First-principles data

Sc<sub>2</sub>Ta<sub>2</sub>Al<sub>3</sub> (No. 191) (+1% biaxial strain in (0001), no Poisson relaxation) was studied in DFT-LDA, where its electronic density of states near the Fermi level (within about 0.2 eV) equals 0.598 states/eV per atom.

TiNb3Co4 (P4/mmm) (+1% biaxial strain in the (001) plane) was studied in GGA-PBE, where its magnetization M equals 0.77 Bohr magnetons per atom.